Simulation summary

compound, symmetry, case, functional, remark, result
MgZnO2 (Pmc2₁) containing 6.6×10²⁰ cm⁻³ Al dopants on Mg sites (Al occupancy of 3.12% of the Mg sites), -, "ordered alloy, periodically repeated neutral dopants, lattice constants fixed at the undoped r2SCAN values, no SOC", TASK on r2SCAN geometries, not checked against measurements, Fermi level above the conduction band edge (undoped host with as many electrons in rigid bands) 0.687 eV; density of states at the Fermi level (undoped host with as many electrons in rigid bands) 1.6e+21 per eV per cm³
zinc-blende InP, F-43m, "Cd on In's site next to O on P's site, in its lowest form at each charge", DD-r2SCAN, -, lowest principal value of the elastic dipole (positive if it expands the crystal) (charge 0) -8.4 eV; middle principal value of the elastic dipole (positive if it expands the crystal) (charge 0) -8.4 eV; highest principal value of the elastic dipole (positive if it expands the crystal) (charge 0) -3.6 eV
m-zirconia, -, "interstitial nitrogen, net spin moment: 0 μB for charge -1, 1 μB for charge -2", HISS, a lower electronic state was found; one charge is never the lowest (negative U); one vibration describes it poorly; from an extrapolated curve; such values missed their lab check, "Huang Rhys factor (charge -2, from the geometry of charge -1) 100"
F⁻-induced Si–C bond rupture in Si(OH)3-CH2Si(OH)3 (a molecular model of SiC or SiCO) in aqueous media, -, "microsolvated by 3 extra waters, 1 mol/L etchant, associative route", ωB97M-V/SMD//B3LYP-D4, this method missed its lab check, "Gibbs energy of the reactant complex relative to the separated reactants (25 °C) 10.8 kJ/mol; Gibbs energy of the first transition state relative to the separated reactants (Si-F forms, 25 °C) 37.0 kJ/mol; Gibbs energy of the intermediate relative to the separated reactants (adduct, 25 °C) 35.6 kJ/mol; Gibbs energy of the second transition state relative to the separated reactants (Si-C breaks and H transfer, 25 °C) 125.1 kJ/mol; Gibbs energy of the product complex relative to the separated reactants (25 °C) -64.4 kJ/mol"
non-crystalline In-Ga oxide of metal composition In:Ga = 3:1, -, "O atom (bonded to 2 In and 1 Ga at 1.89 to 2.11 Å), pristine structure from quench run 8", HSE06 on r2SCAN geometries, such values missed their lab check; a learned potential made the glass, quadrupole coupling C_Q of ¹⁷O 4.43 MHz
non-crystalline In-Ga oxide of metal composition In:Ga = 1:5, -, "H atom (neighbours Ga at 1.58 Å (which has 3 O), In at 2.17 Å (5 O); nearest O at 2.44 and 2.59 Å) at an O vacancy with one H 3.0 Å away (charge -1; as H on metal; the missing O was bonded to 3 Ga; the metals nearest to the vacant site are Ga at 1.4 Å, Ga at 1.7 Å, Ga at 2.2 Å, Ga at 3.5 Å and Ga at 3.5 Å)", HSE06 on r2SCAN geometries, "such values missed their lab check, which had only other elements; a learned potential made the glass; metals trap two of the electrons, and in HSE06 such forms are almost never as stable as charge +1; includes a lasting rearrangement of the glass", quadrupole coupling C_Q of ²H 0.082 MHz; field-gradient asymmetry η 0.13
Hf2Si2O5N2 in non-crystalline form, -, "reaction Hf-N + H2 → Hf-H + H-N of one molecule with one Hf-N bond, scission of one typical 2.22 Å bond, first shell of attacked Hf: 3 O + 4 N, of departing N: 4 Hf, Hf–N–Hf angles involving this bond 94°, 112° and 113°", r2SCAN+rVV10, a learned potential made the glass; includes a lasting rearrangement of the glass, zero-point correction to the energy of the molecule beside the bond before it reacts (relative to the free gas and the empty glass) 0.09 eV
ring-opening step cyclo[CCCHCHCHCH]* → CCHCHCHCHC* on the Si-terminated Mo5Si3(110) surface, -, -, r2SCAN+rVV10//rev-vdW-DF2, not checked against measurements, reaction energy (each species adsorbed separately) 0.55 eV
TS3 for Ge–Si bond cleavage in Ge(SiH3)(OH)2-SiH3 (SiGe cluster model) by aqueous OH⁻, -, "2 further explicit waters, etchant at 1 mol/L, associative path; at this point: H transfer", ωB97M-V/SMD//B3LYP-D4, -, intrinsic atomic orbital charge on the central Ge 1.30 e; intrinsic atomic orbital charge on the leaving Si -0.01 e
grain boundary diffusion of Si along the Σ3(112)[1-10] symmetric tilt boundary of fcc Ir, -, -, RPBE, the same calculation in r2SCAN missed its lab check; may depend on the cell's width, "activation energy in the easiest direction minus the bulk's -0.88 eV; activation energy in the easiest direction minus the bulk's, plus the segregation energy -1.36 eV"
6L WS2 (AbA/BcB/CaC/AbA/CaC/AbA), -, "site order: bottom to top, uppercase = anion", r2SCAN+rVV10, -, spacing between the facing atomic planes of layers 1 and 2 (from the bottom) 3.131 Å; spacing between the facing atomic planes of layers 2 and 3 (from the bottom) 3.119 Å; spacing between the facing atomic planes of layers 3 and 4 (from the bottom) 3.118 Å; spacing between the facing atomic planes of layers 4 and 5 (from the bottom) 3.120 Å; spacing between the facing atomic planes of layers 5 and 6 (from the bottom) 3.131 Å
hydroxylated (0001) surface of wurtzite ZnO with 5.6 bridging OH groups per nm², -, "surface Zn atom (bonded to 3 O; 1.3 Å below the adsorbate-free surface's top heavy atom) beside reacted AlEt3 (split into C4H10Al (on O) and C2H5 (on Zn)), adsorbed at a surface density of 0.92 × 10¹⁴ per cm²", PBEsol ΔSCF on r2SCAN+rVV10 geometries, "its lab check passed, but had no case like this; the slab has an unscreened polarization field; the slab's own field lowers the top's lines by roughly 0.2 eV against the substrate's; other products may be lower", core-level Zn 2p3/2 binding-energy shift (relative to the substrate's own line) 0.40 eV
am-In2O3, -, "In atom (bonded to 6 O; 2.74 Å from the defect) at interstitial H (charge -1; as H on metal; nearest metals In at 1.9 Å, In at 2.7 Å, In at 2.9 Å, In at 3.1 Å and In at 3.2 Å)", LAK on r2SCAN geometries, "such values missed their lab check, which had only other elements; a learned potential made the glass; usually not the lowest form at this charge", quadrupole coupling C_Q of ¹¹⁵In 203 MHz
zinc-blende GaP, F-43m, "Cu on Ga's site, charge 0, spin 1, about C3v symmetry, nucleus: Cu with 4 P at 2.27 to 2.32 Å, part of the defect and with the most spin", DD-PBE0 on HSE06 geometries, "not checked against measurements; sensitive to the k-mesh; rough, as it's sensitive to the k-mesh", quadrupole coupling eQVzz/h of ⁶³Cu 41.3 MHz
amorphous oxide with a metal composition of In:Ga:Zn = 1:2:1, -, "O atom (bonded to 1 In, 2 Ga and 1 Zn; to 1 In and 2 Ga without the defect; 1.97 Å from the defect) at an O vacancy with one H 3.9 Å away (charge -1; as H on metal; the missing O was bonded to 1 In and 2 Ga; the metals nearest to the vacant site are In at 1.4 Å, Ga at 1.7 Å, Zn at 2.2 Å, Ga at 2.8 Å and Zn at 3.6 Å)", r²SCAN, "such values missed their lab check; a learned potential made the glass; metals trap two of the electrons, and in HSE06 such forms are almost never as stable as charge +1", quadrupole coupling C_Q of ¹⁷O 3.57 MHz; field-gradient asymmetry η 0.33
the reaction SiH2Cl2* → SiH2Cl* + Cl* on Ni/Si-terminated NiSi(111) precovered with 2.6 PF3 per nm², -, 1.16 nm² cell, harmonic transition-state theory on optB88-vdW//rev-vdW-DF2, the same calculation in rev-vdW-DF2 missed its lab check on clean surfaces' barriers; the saddle is mainly another motion than the bond's breaking, "log10 of the forward rate constant in s⁻¹ (200 °C) 5.5; log10 of the forward rate constant in s⁻¹ (300 °C) 6.6; log10 of the forward rate constant in s⁻¹ (400 °C) 7.4; log10 of the backward rate constant in s⁻¹ (300 °C, per site at unit coverages) -4.9; log10 of the reaction probability per collision from the gas (300 °C, if the layer doesn't block it) -5.6"
the gas-phase silylation VOCl3 + SiHCl3 → VO(SiCl3)Cl2 + HCl, -, -, r2SCAN-D4//ωB97X-D3(BJ), "not checked against measurements; a species has a lower, rearranged form", reaction enthalpy at 298 K 125.3 kJ/mol
ditungsten nitride (W2N), "I41/amd, tetragonal", interstitial chromium, r²SCAN, not checked against measurements; the host's order may not be its lowest; the ideal crystal is unstable in this method, solution energy (against bulk Cr) 5.49 eV
a single Al adatom on W(110) under 1.5% of biaxial tension, -, -, transition-state theory on r2SCAN+rVV10, not checked against measurements, rate per path of hopping in the easiest direction (25 °C) 240 s⁻¹; rate per path of hopping in the easiest direction (100 °C) 29000 s⁻¹; rate per path of hopping in the easiest direction (250 °C) 6.5e+06 s⁻¹; rate per path of hopping in the easiest direction (400 °C) 1.3e+08 s⁻¹
amorphous In-Ga oxide (In:Ga = 1:2), -, "O atom (bonded to 1 In and 2 Ga; 1.83 Å from the defect) at an O vacancy holding two H (charge +2; as one H on metal and a hydroxyl; the missing O was bonded to 3 Ga; nearest metals Ga at 2.0 Å, Ga at 2.1 Å, Ga at 2.3 Å, Ga at 2.8 Å and Ga at 3.1 Å)", HSE06 on r2SCAN geometries, such values missed their lab check; a learned potential made the glass, quadrupole coupling C_Q of ¹⁷O -4.33 MHz
tetragonal germanium dioxide, -, "germanium-site zinc, charge +1, spin 3/2, about C2h symmetry, nucleus: O with 2 Ge at 1.86 Å and 1 Zn at 1.95 Å, 2.84 Å from the atom with the most spin, mean of 2 alike", r2SCAN on HSE06 geometries, in a test radical the isotropic part was over 25% off the all-electron value, isotropic ¹⁷O hyperfine coupling a -8.92 MHz; axial ¹⁷O hyperfine coupling b (A∥ = a + 2b) -3.62 MHz
V_S near the interface of amorphous SiO2 deposited on monolayer MoS2, -, "1.5 Å into the monolayer MoS2 from interface 2, total charge +1, reaction: H in the S vacancy → the vacancy + H on a nearby anion", HSE06+D3(BJ), one path at one site in one model; may include a change elsewhere in the stack; not checked against measurements, forward barrier 1.71 eV; reverse barrier 1.05 eV; reaction energy (final less initial state) 0.66 eV
the reaction HfCp(NH)Cl2* → HfCp(NH)Cl* + Cl* on Hf/N-terminated HfN(100), -, -, rev-vdW-DF2, -, Hf-Cl distance in the transition state (breaking bond) 3.41 Å; magnitude of the transition state's imaginary frequency (rigid slab) 28 cm-1; net Bader charge on the adsorbate in the transition state -1.18 e; zero-point correction to the forward barrier 0.00 eV
am-Ga2O3, -, "O atom (bonded to 3 Ga; 3.04 Å from the defect) at an O vacancy (charge 0; the missing O was bonded to 2 Ga; nearest metals Ga at 1.4 Å, Ga at 1.6 Å, Ga at 2.7 Å, Ga at 3.6 Å and Ga at 3.6 Å)", r²SCAN, such values missed their lab check; a learned potential made the glass, quadrupole coupling C_Q of ¹⁷O 6.53 MHz; field-gradient asymmetry η 0.20
amorphous oxide with a metal composition of In:Ga:Zn = 5:1:6, -, "O atom (bonded to 3 In and 1 Zn; 3.06 Å from the defect) at an O vacancy holding one H (charge -1; as H on metal; the missing O was bonded to 2 In and 2 Zn; nearest metals Zn at 1.8 Å, In at 1.9 Å, In at 1.9 Å, Zn at 2.5 Å and Zn at 3.1 Å)", r²SCAN, "not checked against measurements; a learned potential made the glass; the structure isn't a minimum in HSE06; metals trap two of the electrons, and in HSE06 such forms are almost never as stable as charge +1; without the cell's charged background, about 0.2 eV higher per unit of positive charge; with the core hole its sign may differ", initial-state O 1s binding-energy shift (relative to its element's mean in the defect-free film) 0.42 eV; initial-state O 1s binding-energy shift (relative to the same atom without the defect) 0.06 eV
Cl diffusion along the coincidence interface of Rh(111) with two sheets of graphene, -, "13:16 coincidence cell, 13.9° rotation, graphene strained -1.6% and -1.6%", r2SCAN+rVV10, the same calculation in r2SCAN missed its lab check; an idealized interface, "activation energy including any defect formation (along [-101]) 0.70 eV; activation energy including any defect formation (along [1-21]) 0.70 eV; activation energy in the easiest direction minus the bulk's -2.26 eV; activation energy in the easiest direction minus the bulk's, plus the segregation energy -5.21 eV"
structurally amorphous Ta60Ti15N25, -, "prepared by melt quenching, static atoms", PBEsol + Kubo-Greenwood, the same calculation in r2SCAN missed its lab check on glasses; a learned potential made the glass, residual resistivity 181 μΩ cm
gaseous Ca(allyl), -, name: (allyl)calcium, G0W0@ωB97X-D3(BJ)//ωB97X-D3(BJ), not checked against measurements, "binding energy of occupied level 1 (counted from the highest, with levels of like energy grouped) 5.6 eV; binding energy of occupied level 2 (counted from the highest, with levels of like energy grouped) 7.6 eV; binding energy of occupied level 3 (counted from the highest, with levels of like energy grouped) 11.3 eV; binding energy of occupied level 4 (counted from the highest, with levels of like energy grouped) 12.6 eV; binding energy of occupied level 5 (counted from the highest, with levels of like energy grouped) 13.1 eV; binding energy of occupied level 6 (counted from the highest, with levels of like energy grouped) 14.5 eV"
amorphous InGaZnO4 quenched at 3 K/ps, -, "O atom (neighbours Ga at 1.83 Å (which has 5 O), In at 2.10 Å (6 O), In at 2.15 Å (5 O)), quenched, defect-free, sample ID 7, 1 eV broadening applied, energy calibrant: measured ZnO peak", r2SCAN with half a core hole, such values missed their lab check; a learned potential made the glass, onset of the O K-edge absorption (where the cross-section reaches 0.25 Mb) 531.53 eV; centroid of the O K-edge absorption (over 528 to 548 eV) 538.90 eV; peak energy of the O K-edge absorption (1st of 2 peaks) 533.3 eV; peak energy of the O K-edge absorption (2nd of 2 peaks) 539.1 eV
"single nickel adatom at an A-type step, with its square microfacet, on Rh(111)", -, -, transition-state theory on PBEsol, "the same calculation in r2SCAN+rVV10 missed its lab check on barriers; only a scale, as the barrier is under 3 kT", rate per path of hopping on the terrace (400 °C) 1.9e+11 s⁻¹
amorphous oxide with a metal composition of In:Ga:Zn = 1:1:4, -, "O atom (bonded to 1 In and 3 Zn at 1.91 to 2.10 Å), pristine structure from quench run 6", r²SCAN, such values missed their lab check; a learned potential made the glass, quadrupole coupling C_Q of ¹⁷O 3.54 MHz; field-gradient asymmetry η 0.51
wurtzite GaN, P63mc, "Rh on Ga's site, charge +1, spin 1/2, about C1 symmetry, nucleus: Ga with 4 N at 1.93 to 1.97 Å, 3.19 Å from the atom with the most spin", HSE, -, quadrupole coupling eQVzz/h of ⁶⁹Ga 11.4 MHz; field-gradient asymmetry η 0.42; net spin on the atom (in its Voronoi cell) 0.000 electrons; net s spin on the atom (in its PAW sphere) -0.001 electrons; net p spin on the atom (in its PAW sphere) -0.003 electrons; net d spin on the atom (in its PAW sphere) 0.002 electrons